Calculated properties

crystal, symmetry, system, theory, remark, result
ordered Ge₂.₅Si₂.₅C, P1, -, MS1, -, density of states within about 0.4 eV of the Fermi level 0.088 states/eV per atom
NbCrCN, P4/mmm, "N-site P, on 1 of 8 sublattice sites", DFT-r2SCAN, -, density of states within about 0.4 eV of the Fermi level 0.354 states/eV per atom; net spin moment of the cell 0.000 μB; largest spin moment on one atom 2.643 μB
GaAgSr₂, P4/mmm, "neutral Ag-on-Ga antisite, 32 atoms/cell", DFT-PBEsol, -, density of states within about 0.4 eV of the Fermi level 0.665 states/eV per atom
CrB-type scandium monosilicide, -, -, AM05, -, density of states within about 0.4 eV of the Fermi level 0.536 states/eV per atom
trigonal barium silicide, -, -, DFT (LDA), -, density of states within about 0.4 eV of the Fermi level 0.325 states/eV per atom
TaV2Mn3, P4/mmm, "neutral Mn-on-V antisite, 24-atom cell", r²SCAN+rVV10, "doubtful: the cells may be in different spin or electronic states, so their differences needn't come from the stated change", density of states within about 0.4 eV of the Fermi level 0.544 states/eV per atom; spin polarisation near the Fermi level -3.34 %; net spin moment of the cell 7.556 μB; largest spin moment on one atom 3.239 μB
YRu3AlSn, P-6m2, -, DFT-r2SCAN, -, density of states within about 0.4 eV of the Fermi level 1.077 states/eV per atom
Pt2Cu3, P4/mmm, "Fe substituting for Cu (site 2 of 4), 8.33% Fe", DFT-PBEsol, -, density of states within about 0.4 eV of the Fermi level 0.648 states/eV per atom; spin polarisation near the Fermi level -3.44 %; net spin moment of the cell 3.99 μB; largest spin moment on one atom 3.190 μB